Relaxed structures from a DFT study of the reaction GaCl3(g) → GaCl2* + Cl* (dissociative adsorption; GaCl2 goes to the Sn atom and Cl to the Ge atom) at the two atoms of one dimer (bare Ge and bare Sn) on otherwise H-covered Ge(001)-2×1

They can include metastable forms and reference structures, such as a clean host or a free molecule. Learned potentials proposed many of the starting structures, and made any amorphous part.

A slab (Cl3GaGe111H46Sn), relaxed in r2SCAN+rVV10 with the first 64 atoms held:
162
Lattice="16.001 0 0 0 16.001 0 0 0 27.5" pbc="T T F"
H 2 0.829 6
H 6 0.829 6
H 10.001 0.829 6
H 14.001 0.829 6
H 2 3.171 6
H 6 3.171 6
H 10.001 3.171 6
H 14.001 3.171 6
H 2 4.829 6
H 6 4.829 6
H 10.001 4.829 6
H 14.001 4.829 6
H 2 7.171 6
H 6 7.171 6
H 10.001 7.171 6
H 14.001 7.171 6
H 2 8.83 6
H 6 8.83 6
H 10.001 8.83 6
H 14.001 8.83 6
H 2 11.172 6
H 6 11.172 6
H 10.001 11.172 6
H 14.001 11.172 6
H 2 12.83 6
H 6 12.83 6
H 10.001 12.83 6
H 14.001 12.83 6
H 2 15.172 6
H 6 15.172 6
H 10.001 15.172 6
H 14.001 15.172 6
Ge 2 2 7
Ge 6 2 7
Ge 10.001 2 7
Ge 14.001 2 7
Ge 2 6 7
Ge 6 6 7
Ge 10.001 6 7
Ge 14.001 6 7
Ge 2 10.001 7
Ge 6 10.001 7
Ge 10.001 10.001 7
Ge 14.001 10.001 7
Ge 2 14.001 7
Ge 6 14.001 7
Ge 10.001 14.001 7
Ge 14.001 14.001 7
Ge 0 2 8.414
Ge 4 2 8.414
Ge 8.001 2 8.414
Ge 12.001 2 8.414
Ge 0 6 8.414
Ge 4 6 8.414
Ge 8.001 6 8.414
Ge 12.001 6 8.414
Ge 0 10.001 8.414
Ge 4 10.001 8.414
Ge 8.001 10.001 8.414
Ge 12.001 10.001 8.414
Ge 0 14.001 8.414
Ge 4 14.001 8.414
Ge 8.001 14.001 8.414
Ge 12.001 14.001 8.414
Ge 4.028 0 9.82
Ge 7.964 0 9.819
Ge 12.033 0 9.821
Ge 15.969 0 9.823
Ge 4.028 3.998 9.818
Ge 7.968 4.001 9.822
Ge 12.03 4.001 9.824
Ge 15.977 3.997 9.816
Ge 4.035 8 9.824
Ge 7.975 8.001 9.835
Ge 12.027 8 9.83
Ge 15.969 8.001 9.827
Ge 4.028 12.003 9.818
Ge 7.968 12 9.822
Ge 12.03 11.999 9.824
Ge 15.977 12.004 9.816
Ge 1.999 0 11.15
Ge 9.997 0 11.139
Ge 2.001 3.998 11.15
Ge 2.001 12.002 11.15
Ge 9.998 4.003 11.155
Ge 2.002 8 11.151
Ge 10.005 8.001 11.181
Ge 9.998 11.998 11.155
Ge 5.995 0 11.316
Ge 14.001 0 11.321
Ge 5.993 3.993 11.311
Ge 14.011 3.984 11.305
Ge 6.001 8.001 11.329
Ge 13.995 8 11.329
Ge 5.993 12.008 11.311
Ge 14.011 12.017 11.305
Ge 1.999 1.999 12.514
Ge 9.996 1.995 12.506
Ge 2.004 5.999 12.512
Ge 2.005 10.002 12.512
Ge 1.999 14.001 12.514
Ge 9.995 14.006 12.506
Ge 9.995 5.994 12.551
Ge 9.996 10.007 12.551
Ge 5.995 1.997 12.777
Ge 14.001 1.997 12.787
Ge 5.987 5.984 12.775
Ge 14.034 5.975 12.765
Ge 5.988 10.017 12.775
Ge 14.035 10.025 12.765
Ge 5.994 14.004 12.777
Ge 14.001 14.004 12.787
Ge 0.119 1.999 14.076
Ge 3.881 1.999 14.073
Ge 8.113 1.996 14.06
Ge 11.874 1.973 14.066
Ge 11.94 5.848 14.068
Ge 0.131 5.995 14.078
Ge 3.881 5.996 14.075
Ge 8.08 5.973 14.093
Ge 0.131 10.006 14.077
Ge 3.881 10.004 14.076
Ge 8.081 10.028 14.094
Ge 11.941 10.153 14.068
Ge 0.119 14.002 14.075
Ge 3.881 14.001 14.073
Ge 8.113 14.006 14.061
Ge 11.874 14.027 14.066
Ge 0.754 -0.001 15.337
Ge 3.249 0 15.335
Ge 8.74 0.001 15.329
Ge 11.233 0 15.335
Ge 0.758 3.995 15.341
Ge 3.252 3.997 15.339
Ge 0.755 8 15.334
Ge 3.253 8 15.335
Sn 11.148 8.001 15.288
Ge 0.758 12.006 15.34
Ge 3.252 12.003 15.34
Ge 11.22 3.924 15.366
Ge 8.726 3.974 15.358
Ge 8.5 8 15.392
Ge 8.726 12.027 15.358
Ge 11.22 12.078 15.365
H 0.216 -0.001 16.777
H 3.786 0 16.775
H 8.198 0.001 16.767
H 11.778 0 16.772
H 8.188 3.942 16.791
H 0.216 3.999 16.779
H 3.792 3.999 16.778
H 11.782 3.95 16.793
H 0.215 8 16.773
H 3.79 8 16.775
H 0.215 12.001 16.778
H 3.792 12.004 16.779
H 8.189 12.057 16.792
H 11.784 12.054 16.793
Ga 8.714 7.999 17.813
Cl 11.233 8.002 17.796
Cl 8.317 6.179 18.893
Cl 8.31 9.816 18.895

A slab (Cl3GaGe111H46Sn), relaxed in r2SCAN+rVV10 with the first 64 atoms held:
162
Lattice="16.001 0 0 0 16.001 0 0 0 27.5" pbc="T T F"
H 2 0.829 6
H 6 0.829 6
H 10.001 0.829 6
H 14.001 0.829 6
H 2 3.171 6
H 6 3.171 6
H 10.001 3.171 6
H 14.001 3.171 6
H 2 4.829 6
H 6 4.829 6
H 10.001 4.829 6
H 14.001 4.829 6
H 2 7.171 6
H 6 7.171 6
H 10.001 7.171 6
H 14.001 7.171 6
H 2 8.83 6
H 6 8.83 6
H 10.001 8.83 6
H 14.001 8.83 6
H 2 11.172 6
H 6 11.172 6
H 10.001 11.172 6
H 14.001 11.172 6
H 2 12.83 6
H 6 12.83 6
H 10.001 12.83 6
H 14.001 12.83 6
H 2 15.172 6
H 6 15.172 6
H 10.001 15.172 6
H 14.001 15.172 6
Ge 2 2 7
Ge 6 2 7
Ge 10.001 2 7
Ge 14.001 2 7
Ge 2 6 7
Ge 6 6 7
Ge 10.001 6 7
Ge 14.001 6 7
Ge 2 10.001 7
Ge 6 10.001 7
Ge 10.001 10.001 7
Ge 14.001 10.001 7
Ge 2 14.001 7
Ge 6 14.001 7
Ge 10.001 14.001 7
Ge 14.001 14.001 7
Ge 0 2 8.414
Ge 4 2 8.414
Ge 8.001 2 8.414
Ge 12.001 2 8.414
Ge 0 6 8.414
Ge 4 6 8.414
Ge 8.001 6 8.414
Ge 12.001 6 8.414
Ge 0 10.001 8.414
Ge 4 10.001 8.414
Ge 8.001 10.001 8.414
Ge 12.001 10.001 8.414
Ge 0 14.001 8.414
Ge 4 14.001 8.414
Ge 8.001 14.001 8.414
Ge 12.001 14.001 8.414
Ge 4.027 0 9.82
Ge 7.963 0 9.818
Ge 12.033 0 9.82
Ge 15.969 0 9.823
Ge 4.027 3.998 9.817
Ge 7.968 4.002 9.823
Ge 12.03 4.002 9.824
Ge 15.977 3.997 9.816
Ge 4.034 8 9.823
Ge 7.974 8 9.834
Ge 12.028 8 9.83
Ge 15.969 8 9.827
Ge 4.028 12.003 9.817
Ge 7.967 12.002 9.82
Ge 12.03 12 9.823
Ge 15.977 12.004 9.816
Ge 1.998 0 11.15
Ge 2.001 3.998 11.15
Ge 2.002 12.003 11.149
Ge 9.997 15.999 11.136
Ge 9.999 4.004 11.157
Ge 2.002 8 11.151
Ge 10.005 8.001 11.179
Ge 9.995 12.001 11.15
Ge 5.995 -0.001 11.315
Ge 14.001 0.001 11.321
Ge 5.992 3.993 11.31
Ge 14.01 3.984 11.306
Ge 6.001 8 11.328
Ge 13.995 8.001 11.328
Ge 5.993 12.008 11.309
Ge 14.011 12.018 11.304
Ge 1.998 1.999 12.514
Ge 9.995 1.993 12.502
Ge 2.004 5.999 12.511
Ge 2.005 10.002 12.511
Ge 9.994 10.011 12.541
Ge 1.998 14.001 12.513
Ge 9.994 14.006 12.505
Ge 9.996 5.997 12.555
Ge 5.992 1.996 12.775
Ge 14 1.997 12.786
Ge 5.985 5.983 12.772
Ge 14.035 5.976 12.766
Ge 5.986 10.017 12.771
Ge 14.035 10.026 12.762
Ge 5.993 14.002 12.777
Ge 14.001 14.005 12.785
Ge 0.118 1.999 14.076
Ge 3.88 1.998 14.072
Ge 8.112 1.994 14.055
Ge 11.872 1.972 14.063
Ge 11.942 5.846 14.074
Ge 0.132 5.995 14.077
Ge 3.88 5.996 14.074
Ge 8.077 5.973 14.093
Ge 0.131 10.007 14.075
Ge 3.881 10.004 14.074
Ge 8.081 10.03 14.085
Ge 11.938 10.153 14.058
Ge 0.118 14.001 14.075
Ge 3.88 14.001 14.072
Ge 8.111 14.005 14.061
Ge 11.874 14.027 14.063
Ge 0.753 0 15.337
Ge 3.248 -0.001 15.335
Ge 8.738 0 15.327
Ge 11.232 -0.001 15.334
Ge 0.757 3.995 15.34
Ge 3.252 3.997 15.338
Ge 0.756 8.001 15.333
Ge 3.254 8.001 15.333
Sn 11.142 8.008 15.283
Ge 0.757 12.005 15.34
Ge 3.252 12.003 15.338
Ge 11.216 3.919 15.365
Ge 8.722 3.971 15.353
Ge 8.494 8.003 15.386
Ge 8.728 12.024 15.356
Ge 11.222 12.076 15.36
H 0.216 -0.001 16.777
H 3.785 0 16.776
H 8.196 0.003 16.765
H 11.777 0.003 16.77
H 8.181 3.931 16.785
H 11.776 3.94 16.793
H 0.216 4 16.779
H 3.792 3.997 16.777
H 0.216 8.001 16.773
H 3.79 8.002 16.774
H 0.215 11.999 16.778
H 3.793 12.003 16.777
H 8.193 12.046 16.791
H 11.784 12.051 16.788
Ga 8.705 8.004 17.806
Cl 11.215 8.124 17.792
Cl 8.404 6.145 18.852
Cl 8.194 9.775 18.919

A slab (Cl3GaGe111H46Sn), relaxed in r2SCAN+rVV10 with the first 64 atoms held:
162
Lattice="16.001 0 0 0 16.001 0 0 0 27.5" pbc="T T F"
H 2 0.829 6
H 6 0.829 6
H 10.001 0.829 6
H 14.001 0.829 6
H 2 3.171 6
H 6 3.171 6
H 10.001 3.171 6
H 14.001 3.171 6
H 2 4.829 6
H 6 4.829 6
H 10.001 4.829 6
H 14.001 4.829 6
H 2 7.171 6
H 6 7.171 6
H 10.001 7.171 6
H 14.001 7.171 6
H 2 8.83 6
H 6 8.83 6
H 10.001 8.83 6
H 14.001 8.83 6
H 2 11.172 6
H 6 11.172 6
H 10.001 11.172 6
H 14.001 11.172 6
H 2 12.83 6
H 6 12.83 6
H 10.001 12.83 6
H 14.001 12.83 6
H 2 15.172 6
H 6 15.172 6
H 10.001 15.172 6
H 14.001 15.172 6
Ge 2 2 7
Ge 6 2 7
Ge 10.001 2 7
Ge 14.001 2 7
Ge 2 6 7
Ge 6 6 7
Ge 10.001 6 7
Ge 14.001 6 7
Ge 2 10.001 7
Ge 6 10.001 7
Ge 10.001 10.001 7
Ge 14.001 10.001 7
Ge 2 14.001 7
Ge 6 14.001 7
Ge 10.001 14.001 7
Ge 14.001 14.001 7
Ge 0 2 8.414
Ge 4 2 8.414
Ge 8.001 2 8.414
Ge 12.001 2 8.414
Ge 0 6 8.414
Ge 4 6 8.414
Ge 8.001 6 8.414
Ge 12.001 6 8.414
Ge 0 10.001 8.414
Ge 4 10.001 8.414
Ge 8.001 10.001 8.414
Ge 12.001 10.001 8.414
Ge 0 14.001 8.414
Ge 4 14.001 8.414
Ge 8.001 14.001 8.414
Ge 12.001 14.001 8.414
Ge 4.029 0 9.822
Ge 7.964 0 9.82
Ge 12.032 0 9.822
Ge 15.971 0 9.822
Ge 4.027 3.998 9.818
Ge 7.968 4.001 9.823
Ge 12.031 4 9.823
Ge 15.974 3.999 9.819
Ge 4.032 8 9.823
Ge 7.972 8.001 9.83
Ge 12.034 8 9.824
Ge 15.972 8.001 9.827
Ge 4.027 12.003 9.818
Ge 7.968 12 9.823
Ge 12.032 12 9.823
Ge 15.975 12.003 9.819
Ge 9.996 0 11.14
Ge 1.999 0 11.151
Ge 2.001 4 11.152
Ge 10 4.001 11.152
Ge 2.003 8 11.155
Ge 10.009 8.001 11.16
Ge 2.001 12 11.152
Ge 10 12 11.152
Ge 5.996 0 11.319
Ge 14.003 0 11.319
Ge 5.992 3.992 11.311
Ge 14.007 3.99 11.312
Ge 5.998 8.001 11.324
Ge 13.999 8 11.328
Ge 5.992 12.008 11.311
Ge 14.007 12.01 11.312
Ge 1.999 2 12.514
Ge 9.995 1.996 12.508
Ge 2.006 5.999 12.518
Ge 10.01 6.001 12.529
Ge 2.007 10.001 12.518
Ge 10.01 10.001 12.528
Ge 1.999 14.001 12.514
Ge 9.995 14.005 12.507
Ge 5.993 1.998 12.78
Ge 14.003 1.996 12.784
Ge 5.983 5.987 12.771
Ge 14.024 5.985 12.775
Ge 5.983 10.014 12.771
Ge 14.024 10.016 12.775
Ge 5.993 14.002 12.781
Ge 14.003 14.004 12.784
Ge 0.119 2.001 14.076
Ge 3.88 2.001 14.075
Ge 8.112 1.997 14.066
Ge 11.878 1.974 14.062
Ge 11.918 5.888 14.071
Ge 0.128 5.996 14.079
Ge 3.882 5.997 14.086
Ge 8.096 5.972 14.052
Ge 0.128 10.005 14.079
Ge 3.883 10.003 14.087
Ge 8.096 10.029 14.052
Ge 11.917 10.112 14.071
Ge 0.119 14 14.076
Ge 3.879 13.998 14.075
Ge 8.112 14.004 14.065
Ge 11.879 14.026 14.062
Ge 0.753 0 15.335
Ge 3.248 0 15.334
Ge 8.744 0 15.332
Ge 11.238 0 15.333
Ge 11.234 3.936 15.346
Ge 0.757 3.997 15.342
Ge 3.253 3.997 15.347
Ge 8.741 3.988 15.342
Ge 0.748 8 15.339
Ge 3.245 8 15.343
Ge 8.56 8.001 15.343
Ge 0.757 12.004 15.341
Ge 3.252 12.003 15.347
Ge 8.742 12.013 15.341
Ge 11.235 12.064 15.346
Sn 11.243 8.001 15.463
H 0.215 -0.001 16.776
H 3.785 0 16.775
H 8.204 0 16.771
H 11.783 0 16.77
H 0.213 3.998 16.779
H 3.79 3.994 16.785
H 8.206 3.988 16.779
H 11.785 3.958 16.78
H 0.211 8 16.778
H 3.77 7.999 16.787
H 0.212 12.002 16.779
H 3.789 12.008 16.786
H 8.207 12.014 16.779
H 11.785 12.043 16.779
Ga 7.094 8.004 17.229
Cl 12.017 8.003 17.7
Cl 6.227 6.216 18.04
Cl 6.211 9.797 18.01

A slab (Cl3GaGe111H46Sn), relaxed in r2SCAN+rVV10 with the first 64 atoms held:
162
Lattice="16.001 0 0 0 16.001 0 0 0 27.5" pbc="T T F"
H 2 0.829 6
H 6 0.829 6
H 10.001 0.829 6
H 14.001 0.829 6
H 2 3.171 6
H 6 3.171 6
H 10.001 3.171 6
H 14.001 3.171 6
H 2 4.829 6
H 6 4.829 6
H 10.001 4.829 6
H 14.001 4.829 6
H 2 7.171 6
H 6 7.171 6
H 10.001 7.171 6
H 14.001 7.171 6
H 2 8.83 6
H 6 8.83 6
H 10.001 8.83 6
H 14.001 8.83 6
H 2 11.172 6
H 6 11.172 6
H 10.001 11.172 6
H 14.001 11.172 6
H 2 12.83 6
H 6 12.83 6
H 10.001 12.83 6
H 14.001 12.83 6
H 2 15.172 6
H 6 15.172 6
H 10.001 15.172 6
H 14.001 15.172 6
Ge 2 2 7
Ge 6 2 7
Ge 10.001 2 7
Ge 14.001 2 7
Ge 2 6 7
Ge 6 6 7
Ge 10.001 6 7
Ge 14.001 6 7
Ge 2 10.001 7
Ge 6 10.001 7
Ge 10.001 10.001 7
Ge 14.001 10.001 7
Ge 2 14.001 7
Ge 6 14.001 7
Ge 10.001 14.001 7
Ge 14.001 14.001 7
Ge 0 2 8.414
Ge 4 2 8.414
Ge 8.001 2 8.414
Ge 12.001 2 8.414
Ge 0 6 8.414
Ge 4 6 8.414
Ge 8.001 6 8.414
Ge 12.001 6 8.414
Ge 0 10.001 8.414
Ge 4 10.001 8.414
Ge 8.001 10.001 8.414
Ge 12.001 10.001 8.414
Ge 0 14.001 8.414
Ge 4 14.001 8.414
Ge 8.001 14.001 8.414
Ge 12.001 14.001 8.414
Ge 4.03 0 9.823
Ge 7.965 0 9.821
Ge 12.033 0 9.822
Ge 15.971 0 9.821
Ge 4.027 3.999 9.821
Ge 7.967 4.001 9.822
Ge 12.03 4.001 9.824
Ge 15.975 3.998 9.817
Ge 4.03 8 9.824
Ge 7.971 8.001 9.827
Ge 12.036 8 9.825
Ge 15.971 8.001 9.824
Ge 4.027 12.001 9.821
Ge 7.966 12.001 9.822
Ge 12.03 12 9.824
Ge 15.975 12.004 9.817
Ge 9.997 0 11.142
Ge 1.999 0 11.151
Ge 2 4.001 11.152
Ge 9.995 4.002 11.153
Ge 2 8 11.155
Ge 10.006 8.001 11.156
Ge 2 12 11.152
Ge 9.995 11.999 11.153
Ge 5.998 0 11.321
Ge 14.004 0 11.318
Ge 5.995 3.994 11.316
Ge 14.009 3.99 11.308
Ge 6.001 8.001 11.324
Ge 14.002 8 11.326
Ge 5.995 12.007 11.316
Ge 14.009 12.012 11.308
Ge 1.998 2 12.515
Ge 9.997 1.997 12.509
Ge 1.999 6 12.518
Ge 10.005 6.004 12.526
Ge 2 10.001 12.518
Ge 10.005 9.997 12.526
Ge 1.998 14.001 12.515
Ge 9.997 14.004 12.509
Ge 5.996 1.999 12.785
Ge 14.005 1.997 12.782
Ge 5.984 5.993 12.778
Ge 14.025 5.982 12.768
Ge 5.984 10.008 12.778
Ge 14.025 10.019 12.767
Ge 5.996 14.002 12.785
Ge 14.005 14.004 12.781
Ge 11.918 5.914 14.048
Ge 11.918 10.087 14.049
Ge 0.118 2.002 14.077
Ge 3.878 2.001 14.076
Ge 8.117 1.996 14.07
Ge 11.883 1.979 14.063
Ge 0.121 5.997 14.083
Ge 3.876 5.999 14.082
Ge 8.101 5.961 14.071
Ge 0.121 10.004 14.083
Ge 3.876 10.002 14.083
Ge 8.101 10.041 14.071
Ge 0.118 13.999 14.077
Ge 3.878 14 14.076
Ge 8.117 14.006 14.07
Ge 11.882 14.022 14.063
Ge 0.75 0 15.336
Ge 3.246 0 15.336
Ge 8.752 0 15.336
Ge 11.246 0 15.333
Ge 0.748 3.998 15.347
Ge 3.244 3.998 15.342
Ge 8.763 3.981 15.348
Ge 11.258 3.955 15.336
Ge 0.748 8.001 15.342
Ge 3.247 8 15.345
Ge 8.621 8.001 15.335
Ge 0.748 12.003 15.346
Ge 3.244 12.003 15.342
Ge 8.763 12.021 15.348
Ge 11.257 12.046 15.336
Sn 11.314 8 15.5
H 0.214 0 16.777
H 3.783 0 16.776
H 8.214 0 16.776
H 11.79 0 16.771
H 0.209 3.998 16.785
H 3.787 3.997 16.78
H 8.22 3.988 16.785
H 11.803 3.979 16.771
H 0.208 8 16.782
H 3.781 8.001 16.785
H 0.209 12.002 16.785
H 3.787 12.005 16.78
H 8.22 12.012 16.784
H 11.803 12.024 16.771
Cl 7.634 8.001 17.29
Ga 12.872 8.003 17.561
Cl 13.77 6.212 18.333
Cl 13.769 9.796 18.331
